Computed values

In6AlP5As2 (R3m), Si substituting for In (site 3 of 6), 16.7% Si
functional: GGA-PBE
calculated E_LUMO − E_HOMO: 0.000 eV

CrZrO3 (Pnma), N substituting for O (2-fold site), 4.17% N
functional: PBE+U
remark: not the ground state
calculated E_LUMO − E_HOMO: 0.000 eV

rhombohedral ordered CoGe0.25Si0.75 (R3), Sn atom occupying a Ge lattice site, substituted fraction x = 1/4
functional: r²SCAN
calculated E_LUMO − E_HOMO: 0.000 eV

CaH4CdO4, neutral H vacancy (site 2 of 2) in a sheet, 20-atom cell
functional: HSE06@PBE
calculated E_LUMO − E_HOMO: 2.305 eV
net spin magnetic moment per cell: 1 μ_B
largest local magnetic moment (spin contribution): 0.421 μ_B

monoclinic ordered In0.6Ga0.4Sb (Cm)
functional: GGA-PBEsol
calculated E_LUMO − E_HOMO: 0.000 eV

Ge (R-3m), neutral H interstitial, under +2% of biaxial strain in the (111) plane, 32-atom cell
functional: optB86b-vdW
calculated E_LUMO − E_HOMO: 0.000 eV

rhombohedral ordered SnS1.5Te0.5 (R-3m), neutral S monovacancy, 24-atom supercell
functional: GGA-PBEsol
calculated E_LUMO − E_HOMO: 0.000 eV

Si4C3Ge (I-42m), P substituting for C (site 1 of 2), 1 in 12
functional: GGA-PBE
calculated E_LUMO − E_HOMO: 0.000 eV

zinc-blende GaAs (F-43m), Fe substituting for Ga, 1 in 27
functional: GGA-PBE
remark: doubtful: the moment doesn't fit the electron count, so bands are partly filled on this k-mesh
calculated E_LUMO − E_HOMO: 0.000 eV

BN, O atom occupying a N lattice site in a sheet, substituted fraction x = 1/16
functional: GGA-PBEsol
calculated E_LUMO − E_HOMO: 0.000 eV

MoSSe (P3m1), neutral S vacancy (site 2 of 4), 36-atom cell
functional: optB88-vdW
calculated E_LUMO − E_HOMO: 0.128 eV

monoclinic ordered Ge0.9Si0.1 (Cm), neutral Ge monovacancy (site 5 of 9), 30-atom supercell
functional: optB88-vdW
calculated E_LUMO − E_HOMO: 0.000 eV

monoclinic SnSSe (C2), Sb atom occupying a Se lattice site (site 2 of 2), substituted fraction x = 1/8
functional: GGA-PBE
calculated E_LUMO − E_HOMO: 0.000 eV

orthorhombic ordered In0.75Ga0.25P0.25Sb0.75 (Pmm2), neutral Sb monovacancy (site 2 of 3), 32-atom supercell
functional: GGA-PBE
calculated E_LUMO − E_HOMO: 0.000 eV

trigonal PbSb4Te7 (P-3m1), Sn atom occupying a Sb lattice site (site 1 of 2), Sn doping level: 25%
functional: DFT-LDA
calculated E_LUMO − E_HOMO: 0.000 eV

ordered W0.5Mo0.5S2, vanadium atom occupying a Mo lattice site in a sheet, in-plane strain ε_xx = ε_yy = +2%, 16.7% V
functional: GGA-PBE
calculated E_LUMO − E_HOMO: 0.000 eV